Computed values

trigonal SnGe₆C (P3m1, trigonal) by SCAN → DOS within ~0.4 eV of E_F 0.064 states/eV per atom
cubic InMg₃Ag₈La₄ (Pm3̄m, cubic) by r²SCAN → DOS within ~0.4 eV of E_F 0.659 states/eV per atom, excess enthalpy over a mechanical mixture of Fm3̄m LaAg₂In and Fm3̄m LaAg₂Mg 4.001 meV per atom
InBP2 (P3m1) by PBEsol (remark: doubtful: the average over energy may be far from the value at the Fermi level itself, and can even change the other way) → DOS within ~0.4 eV of E_F 0.152 states/eV per atom
orthorhombic Nb₂CN (Imm2, orthorhombic) by LAK → DOS within ~0.4 eV of E_F 0.492 states/eV per atom
beta-TiCl₃ by PBE (remark: doubtful) → DOS within ~0.4 eV of E_F 0.479 states/eV per atom
orthorhombic TaNb₂VO₈ (Cmm2, orthorhombic) by PBEsol → DOS within ~0.4 eV of E_F 0.475 states/eV per atom, spin polarization near E_F 27.39 %, highest spin moment of any atom 1.553 Bohr magnetons
InGaB6Sb8 (Amm2) by PBE → DOS within ~0.4 eV of E_F 0.083 states/eV per atom, excess enthalpy over a mechanical mixture of Pmm2 InB₃Sb₄ and Pmm2 GaB₃Sb₄ 7.574 meV per atom
cubic PbGe (F4̄3m, cubic), bismuth replacing lead, x_Bi = 25% by PBE → DOS within ~0.4 eV of E_F 0.285 states/eV per atom
trigonal TaWS₃Se (P3m1, trigonal), neutral sulfur-on-tantalum antisite defect (next to 6 S), simulation box of 36 atoms by LDA → DOS within ~0.4 eV of E_F 0.282 states/eV per atom
orthorhombic VTi₃Si₂Ge₂ (Pmmm, orthorhombic), indium replacing germanium, 1 out of 8 by PBE → DOS within ~0.4 eV of E_F 0.705 states/eV per atom
Ge3Sn (P-4m2), neutral Sn interstitial, 32-atom cell by PBE → DOS within ~0.4 eV of E_F 0.144 states/eV per atom
orthorhombic AuPt₃ (Cmmm, orthorhombic), silver replacing platinum (next to 2 Au and 10 Pt), x_Ag = 4.17% by RPBE → DOS within ~0.4 eV of E_F 1.019 states/eV per atom
WMo3Se2Te6, neutral Mo vacancy (next to 2 Mo, 1 Se and 5 Te) in a sheet, 24-atom cell by vdW-DF-C09 → DOS within ~0.4 eV of E_F 0.412 states/eV per atom
AuSn (Cmcm), neutral Au-on-Sn antisite, under -1.5% of biaxial strain in the (11-20) plane, 32-atom cell by WC → DOS within ~0.4 eV of E_F 0.354 states/eV per atom
rhombohedral In₅As₂Sb₃ (R3m, rhombohedral), magnesium replacing indium (site 2 of 5), x_Mg = 20% by PBE+D3(BJ) (remark: doubtful) → DOS within ~0.4 eV of E_F 0.321 states/eV per atom
orthorhombic TiWO₄ (Pmmm, orthorhombic) by PBEsol → DOS within ~0.4 eV of E_F 0.448 states/eV per atom
orthorhombic SnCu₂Ag (Pmn2₁, orthorhombic), indium replacing tin, 1 out of 8 by PBEsol → DOS within ~0.4 eV of E_F 0.271 states/eV per atom
hexagonal NbTaC₂ (P6̄m2, hexagonal), oxygen replacing carbon (next to 3 Nb and 2 Ta), x_O = 25% by PBE → DOS within ~0.4 eV of E_F 0.524 states/eV per atom
trigonal CdInSrSb₂ (P3m1, trigonal) by PBEsol → DOS within ~0.4 eV of E_F 0.278 states/eV per atom
Ba3TiNb2O9 (P-3m1) by PBE → DOS within ~0.4 eV of E_F 0.243 states/eV per atom, excess enthalpy over a mechanical mixture of Pm3̄m BaTiO₃ and Pm3̄m BaNbO₃ -20.50 meV per atom
tetragonal VTa₂C₃ (I4/mmm, tetragonal) by TPSS → DOS within ~0.4 eV of E_F 0.426 states/eV per atom
ε-FeSi-type NiSi, neutral nickel vacancy, simulation box of 32 atoms by PBE → DOS within ~0.4 eV of E_F 0.404 states/eV per atom
cubic Bi₃LaSe₄ (Pm3̄m, cubic) by PBE → DOS within ~0.4 eV of E_F 0.700 states/eV per atom, elastic stiffness coefficient c11 97.14 GPa, elastic stiffness coefficient c12 33.53 GPa, elastic stiffness coefficient c44 -5.95 GPa, highest phonon frequency at q = 0 for the cell used in the calculation 124.6 cm⁻¹
Sn2AsP (P4/mmm) by r²SCAN (remark: doubtful) → DOS within ~0.4 eV of E_F 0.304 states/eV per atom
trigonal CSi₃ (P3m1, trigonal) by PBEsol → DOS within ~0.4 eV of E_F 0.148 states/eV per atom
zinc-blende BiGa (F4̄3m, cubic), mercury replacing gallium, 1 out of 16 by PBEsol → DOS within ~0.4 eV of E_F 0.175 states/eV per atom
CoNiAl2 (Fm-3m), Pd substituting for Co, 1 in 8 by r²SCAN → DOS within ~0.4 eV of E_F 0.279 states/eV per atom, spin polarization near E_F 7.31 %, net spin magnetic moment per cell 9.261 Bohr magnetons, highest spin moment of any atom 1.173 Bohr magnetons
tetragonal TiZr₂HfN₄ (P4/mmm, tetragonal) by r²SCAN → DOS within ~0.4 eV of E_F 0.371 states/eV per atom
InBi (F-43m), Sn substituting for In, 1 in 16 by PBEsol → DOS within ~0.4 eV of E_F 0.172 states/eV per atom
orthorhombic VMo₂WS₈ (Pmm2, orthorhombic) by PBE+D3(BJ) → DOS within ~0.4 eV of E_F 0.235 states/eV per atom
GaCr₂C MAX phase (P6₃/mmc, hexagonal), nitrogen replacing carbon, x_N = 25% by r²SCAN → DOS within ~0.4 eV of E_F 0.897 states/eV per atom
monoclinic Ni₃Pd₂PtIr₂Si₄ (Pm, monoclinic) by optB86b-vdW → DOS within ~0.4 eV of E_F 0.346 states/eV per atom